Compound & Symmetry & Case & Method & Result \\
\hline
orthorhombic intermetallic PdCu$_5$ & Cmmm, orthorhombic & - & r2SCAN & average DOS within approximately ±0.4 eV of the Fermi level 0.294 states/eV per atom \\
TiVW4N6 & Pm & neutral W vacancy (site 2 of 4), 24-atom cell & HSE06 & average DOS within approximately ±0.4 eV of the Fermi level 0.085 states/eV per atom \\
Ba2YHfO6 & Fm-3m & V substituting for Hf, 1 in 4 & r2SCAN+rVV10 & average DOS within approximately ±0.4 eV of the Fermi level 0.581 states/eV per atom; degree of spin polarisation around E$_F$ -40.84 %; net μ$_{spin}$ per cell 2.982 μ_B; largest local spin magnetic moment μ$_{spin}$ 0.174 μ_B \\
Co2Cu3Al2 & C2/m & - & PBEsol & average DOS within approximately ±0.4 eV of the Fermi level 0.710 states/eV per atom \\
tetragonal intermetallic Sr$_2$MgIn$_3$Al$_4$ & P$\bar{4}$m2, tetragonal & Sn$_{Al}$ defect (site 1 of 3), 1 in 16 & TM & average DOS within approximately ±0.4 eV of the Fermi level 0.291 states/eV per atom \\
hexagonal intermetallic YZnSn & P6$_3$/mmc, hexagonal & - & MS-B86bl & average DOS within approximately ±0.4 eV of the Fermi level 0.196 states/eV per atom \\
Hf5ZrC4N2 & P3m1 & S substituting for C (site 1 of 4), 1 in 16 & TM & average DOS within approximately ±0.4 eV of the Fermi level 0.199 states/eV per atom \\
MnTe2 & Cmcm & neutral Te-on-Mn antisite, 24-atom cell & vdW-DF2 & average DOS within approximately ±0.4 eV of the Fermi level 0.434 states/eV per atom; degree of spin polarisation around E$_F$ 4.70 %; net μ$_{spin}$ per cell 3.225 μ_B; largest local spin magnetic moment μ$_{spin}$ 3.053 μ_B \\
Hf3ZrS5Te3 & P3m1 & Br substituting for Te (site 3 of 3), 1 in 12 & rVV10 & average DOS within approximately ±0.4 eV of the Fermi level 0.307 states/eV per atom \\
orthorhombic intermetallic Mo$_3$Rh$_5$ & Amm2, orthorhombic & - & vdW-DF2 & average DOS within approximately ±0.4 eV of the Fermi level 0.822 states/eV per atom \\
tetragonal intermetallic MgInAl & I4mm, tetragonal & V$_{In}$ (q = 0) defect, 27-atom cell & r2SCAN+D3(BJ) & average DOS within approximately ±0.4 eV of the Fermi level 0.421 states/eV per atom \\
Cu4In & C2/c & Mg substituting for In, 1 in 6 & r2SCAN & average DOS within approximately ±0.4 eV of the Fermi level 0.283 states/eV per atom \\